Li<sub>7</sub>O<sub>2</sub>Cl<sub>3</sub> (I4/mmm)
functional: r²SCAN+rVV10
shear modulus: 35 GPa
Young's modulus: 85 GPa